Computed values

Compound & Symmetry & Case & Functional & Formation energy from the elements [eV atom⁻¹] & experiment \\
\hline
CrVO4 & Pnma & - & r2SCAN+U & -2.36 & - \\
Na2TlVO4 & I-42m & - & r²SCAN & -2.11 & - \\
Ni3Fe3Se5S3 & Cm & - & r²SCAN & -0.43 & - \\
Li2AlTaO5 & P4/nmm & - & r2SCAN+D4 & -2.94 & - \\
GaSb & - & - & HSEsol & -0.23 & formation enthalpy -44 kJ/mol (zincblende, 298 K) \\
SrRuP & P4/nmm & spin-restricted & r²SCAN & -0.95 & - \\
NaOH·2H2O & P-1 & - & r2SCAN+rVV10 & -1.22 & - \\
Y2Os5B2 & R-3m & - & GGA-PBE & -0.26 & - \\
Mn2VO4 & Cm & - & r²SCAN & -2.21 & - \\
MgSn7 & I4/mmm & - & GGA-PBE & 0.03 & - \\
NaYSe2 & P2/m & - & r²SCAN & -1.96 & - \\
HoRhSi & I41md & - & r²SCAN & -1.04 & - \\
Pt2SnSi & Pmn21 & - & r²SCAN & -0.59 & - \\
RbNiO2 & Cmcm & - & r2SCAN+rVV10 & -1.33 & - \\
Rb2KInF6 & C2/c & - & r²SCAN & -2.96 & - \\
KTi2F7 & Fmmm & - & r2SCAN+U & -3.51 & - \\
Tl2BaGeTe4 & I-42m & - & r2SCAN+rVV10 & -0.70 & - \\
Li8SnO6 & R-3 & - & r²SCAN & -2.03 & - \\
TmLu3C2O2 & R-3m & - & r²SCAN & -2.01 & - \\
PbScF5 & P4/nmm & - & r2SCAN+rVV10 & -3.53 & - \\
Ba3CuMnSbO9 & Cmc21 & - & r²SCAN & -2.20 & - \\
Mn3RuN & P-4m2 & - & GGA-PBE & -0.14 & - \\
CaMn2Al2 & I4/mmm & - & r²SCAN & -0.06 & - \\
KMnAlAs2 & I-4m2 & - & r²SCAN & -0.68 & - \\
Cs2Ni3S4 & Fmmm & - & GGA-PBE & -0.76 & - \\
Ti3N4 & P63/m & - & GGA-PBE & -1.30 & - \\
ordered Cs0.5Rb0.5F & P4/mmm & - & r2SCAN+rVV10 & -2.86 & - \\
Li2Si3O7 & C2 & - & r²SCAN & -2.82 & - \\
Rb2ReBr6 & Fm-3m & - & r2SCAN+rVV10 & -1.22 & - \\
CaZn2As2 & P-3m1 & - & r2SCAN+rVV10 & -0.80 & - \\
Sr3Ag2H9 & P-3m1 & - & GGA-PBEsol & -0.31 & - \\
NaV2F6 & P312 & - & PBE+U & -3.13 & - \\